Computed values

Calculations on a-Ga5Ge6As27Te62 (at.%) with HSE06 (remark: a learned potential made the glass) yield a calculated energy gap excluding band tails of 1.32 eV. Calculations on a-Ge22Si14As19Te6.3S38.7 (at.%) with HSE06 (remark: a learned potential made the glass) yield a calculated energy gap excluding band tails of 2.16 eV. Calculations on a-As15Te18.7Se66.3 (at.%) with r²SCAN+D3 (remark: a learned potential made the glass) yield a calculated energy gap excluding band tails of 1.35 eV. Calculations on amorphous As46Ga9S37.4Se7.7 with HSE06 (remark: a learned potential made the glass) yield a calculated energy gap excluding band tails of 2.11 eV. Calculations on a-Te80Ge20 with HSE06 (remark: a learned potential made the glass) yield a calculated energy gap excluding band tails of 1.27 eV. Calculations on a-As40Te38.4Se21.6 (at.%) with HSE06 (remark: a learned potential made the glass) yield a calculated energy gap excluding band tails of 1.55 eV. Calculations on amorphous Sb23Si12Se65 with r²SCAN+D3 (remark: a learned potential made the glass) yield a calculated energy gap excluding band tails of 1.67 eV. Calculations on a-Ga13Si7Te59.2Se20.8 (at.%) with r²SCAN+D3 (remark: a learned potential made the glass) yield a calculated energy gap excluding band tails of 1.04 eV. With HSE06, we obtain for amorphous As41Sb18Te41 (remark: a learned potential made the glass) a calculated energy gap excluding band tails of 1.31 eV. With HSE06, we obtain for a-Ge11.5As24Sb10Te54.5 (at.%) (remark: a learned potential made the glass) a calculated energy gap excluding band tails of 1.30 eV. With HSE06, we obtain for a-Ge40Te49.2Se10.8 (at.%) (remark: a learned potential made the glass) a calculated energy gap excluding band tails of 1.36 eV. With HSE06, we obtain for a-Ge15Si15Sb14Se28.6S27.4 (at.%) (remark: a learned potential made the glass) a calculated energy gap excluding band tails of 2.18 eV. Calculations on a-Ge24Si16Se60 (at.%) with HSE06 (remark: a learned potential made the glass) yield a calculated energy gap excluding band tails of 2.47 eV. Calculations on amorphous Ge40Te49.8Se10.2 with HSE06 (remark: a learned potential made the glass) yield a calculated energy gap excluding band tails of 1.30 eV. With HSE06, we obtain for a-As51Se49 (at.%) (remark: a learned potential made the glass) a calculated energy gap excluding band tails of 2.09 eV. With r²SCAN+D3, we obtain for amorphous Ge18Si9Te59.9Se13.1 (remark: a learned potential made the glass) a calculated energy gap excluding band tails of 1.12 eV. With r²SCAN+D3, we obtain for amorphous As24Ge11.5Sb10Se54.5 (remark: a learned potential made the glass) a calculated energy gap excluding band tails of 1.58 eV. Calculations on a-Ge23Se27.7S49.3 (at.%) with HSE06 (remark: a learned potential made the glass) yield a calculated energy gap excluding band tails of 2.84 eV. With r²SCAN+D3, we obtain for amorphous Ge25Sb25Te26Se24 (remark: a learned potential made the glass) a calculated energy gap excluding band tails of 1.08 eV. With HSE06, we obtain for amorphous As27Ge18Sb13Te34.4Se7.6 (remark: a learned potential made the glass) a calculated energy gap excluding band tails of 1.40 eV. With HSE06, we obtain for a-Si18S82 (at.%) (remark: a learned potential made the glass) a calculated energy gap excluding band tails of 3.53 eV. With r²SCAN+D3, we obtain for a-As27Te32.1Se40.9 (at.%) (remark: a learned potential made the glass) a calculated energy gap excluding band tails of 1.31 eV. Calculations on a-As41Te40.1S18.9 (at.%) with HSE06 (remark: a learned potential made the glass) yield a calculated energy gap excluding band tails of 1.56 eV. With HSE06, we obtain for a-Ga14Ge25Se11.6S49.4 (at.%) (remark: a learned potential made the glass) a calculated energy gap excluding band tails of 2.74 eV. With r²SCAN+D3, we obtain for a-Si11As27Te39.1Se22.9 (at.%) (remark: a learned potential made the glass) a calculated energy gap excluding band tails of 1.32 eV. With HSE06, we obtain for amorphous Ge24Si12Se64 (remark: a learned potential made the glass) a calculated energy gap excluding band tails of 2.34 eV. With r²SCAN+D3, we obtain for a-Si11.5As47Se41.5 (at.%) (remark: a learned potential made the glass) a calculated energy gap excluding band tails of 1.72 eV. With HSE06, we obtain for a-Si11Sb21Te29.2S38.8 (at.%) (remark: a learned potential made the glass) a calculated energy gap excluding band tails of 1.90 eV. With HSE06, we obtain for a-Ge22Sb6Te72 (at.%) (remark: a learned potential made the glass) a calculated energy gap excluding band tails of 1.20 eV. With r²SCAN+D3, we obtain for a-Ga6Ge33Si17Se44 (at.%) (remark: a learned potential made the glass) a calculated energy gap excluding band tails of 1.56 eV. Calculations on a-As26Se74 (at.%) with HSE06 (remark: a learned potential made the glass) yield a calculated energy gap excluding band tails of 2.10 eV. Calculations on amorphous As27Sb16Ge8Te40.2Se8.8 with HSE06 (remark: a learned potential made the glass) yield a calculated energy gap excluding band tails of 1.42 eV.